Computed values

1. tetragonal Ru2YSi2(001) (I4/mmm): DFT-r2SCAN surface formation energy 1.6 J/m²
2. SrB12O19 (Pmn21): DFT-r2SCAN calculated electronic band gap 7.8 eV
3. orthorhombic radium sulfide (Cmcm), K_Ra defect: r²SCAN, against HSE06's band edges donor ionization energy 2.64 eV, dopant acceptor ionization energy EA − EV 0.64 eV, deepest defect transition level, from the nearer of the VBM and CBM 0.64 eV
4. orthorhombic Rh4La2SrAs4 (Pmmm): DFT-r2SCAN modulus of rigidity (G) 47 GPa, elastic modulus 122 GPa
5. hexagonal Ta2FeN3 (P6_3/mmc): DFT-r2SCAN mass density 12.37 g/cm^3, ΔE vs. competing phases 160 meV/atom, cohesive energy (E_coh) 6.74 eV/atom, D(EF) 0.14 per eV per atom
6. K3Bi2V3O12 (C2/c), (110) surface: DFT-r2SCAN surface formation energy 0.4 J/m²
7. tetragonal WNbTi2C4(100) (I-4m2): DFT-r2SCAN work function φ 3.7 eV
8. orthorhombic AgTmSe2 (Pnma): an optimally tuned hybrid (remark: 4f levels left out) calculated electronic band gap 3.2 eV
9. KY2InSe4 (P2/m): DFT-HSE06 calculated lowest direct bandgap 1.75 eV
10. Sr5Sc12TeSe24 (P-1): HSEsol calculated electronic band gap 1.1 eV
11. tetragonal CoNdSi(001) (P4/nmm), spin-unpolarized: r²SCAN+rVV10 work function φ 2.9 eV
12. rhombohedral Mo2CdMgSr2Ba2O12(01-12) (R-3): r²SCAN+rVV10 (remark: perhaps lowered by a distortion) surface formation energy 1.3 J/m²
13. tetragonal MgKP (P4/nmm): DFT-r2SCAN formation energy per atom -0.8 eV/atom
14. monoclinic Al4Lu8C9 (P2/m): DFT-r2SCAN atomic volume 15 Å^3/atom
15. orthorhombic Hf4C3O (Cmmm): DFT-r2SCAN net magnetic moment μ 0.0 Bohr magnetons per atom
16. orthorhombic cobalt diboride (Pnma): DFT-r2SCAN atomic volume 8 Å^3/atom
17. Hf2TiOs2Au2 (I4/mmm): DFT-r2SCAN net magnetic moment μ 0.0 Bohr magnetons per atom
18. Ruddlesden-Popper Al2La2SrO7: DFT-r2SCAN bulk modulus B 177 GPa; vs measured: bulk modulus 137 GPa
19. monoclinic AlZn16Cd15PTe31(100) (Cm): DFT-r2SCAN surface formation energy 0.3 J/m²
20. monoclinic W2ZnK3O9 (P2_1/c): r²SCAN+U modulus of rigidity (G) 8 GPa, elastic modulus 23 GPa
21. cubic Cu3La3Sb4 (I-43d), elements: metals: DFT-r2SCAN (remark: another defect is cheaper) E_form of the lowest-energy stoichiometric antisite pair 5.23 eV
22. tetragonal BeCaO2 (I-42d): DFT-r2SCAN formation energy per atom -2.9 eV/atom
23. tetragonal Ba4Na3SiO (I4/mcm): r²SCAN+rVV10 atomic volume 39 Å^3/atom
24. trigonal Al2Os3Mo (P-3m1): DFT-r2SCAN formation energy per atom -0.3 eV/atom
25. SrNb2O6 (P21/c), neutral Nb vacancy, Nb-rich: DFT-r2SCAN formation enthalpy 14.0 eV
26. orthorhombic Al2Cu2Te3Se (P222_1): HSE06 with spin-orbit coupling where it matters, at 300 K hole density-of-states effective mass (HSE06) 0.54 m_e
27. orthorhombic Lu6Ba4O13 (Iba2): DFT-r2SCAN net magnetic moment μ 0.0 Bohr magnetons per atom
28. orthorhombic MoTi7N8 (Immm): DFT-r2SCAN atomic volume 10 Å^3/atom
29. orthorhombic NpCuKS3 (Cmcm), elements: metals: DFT-r2SCAN (remark: another defect is cheaper) E_form of the lowest-energy stoichiometric antisite pair 3.02 eV
30. trigonal PtBaRa (P3m1): r²SCAN+rVV10 atomic volume 46 Å^3/atom
31. tetragonal Pd2HfLi (I4/mmm): DFT-r2SCAN modulus of rigidity (G) 33 GPa, elastic modulus 93 GPa
32. MoTeO6 (P321): r²SCAN+U mass density 4.74 g/cm^3, ΔE vs. competing phases 26 meV/atom